Computed values

Within DFT (PBEsol), Al-for-Si substitution at the (114)[11̄0] symmetric tilt grain boundary in WSi₂ with the C11b structure (one solute atom per 0.82 nm²) (remark: not checked against measurements) is found to have a segregation energy at the most stable site, relative to a substitutional site in bulk WSi₂ (negative = favorable segregation) of 0.00 eV.